Formula & System & Functional & Remark & Shortest W-W bond distance [Å] & W-W bond length (max) [Å] & Interatomic distance of the W-Ti bond (substrate to adsorbate) [Å] & Interatomic distance of the W-I bond (substrate to adsorbate) [Å] \\
\hline
bare W(110) & surface W atom (bonded to 10 W, and to Ti and I of the adsorbate; level with the adsorbate-free surface's top heavy atom; one of 4 alike) beside reacted TiI4 (split into I3Ti (on W) and I (on W)), coverage 0.88 per nm² & r2SCAN+rVV10 & other products may be lower & 2.69 & 3.21 & 2.64 & 2.88 \\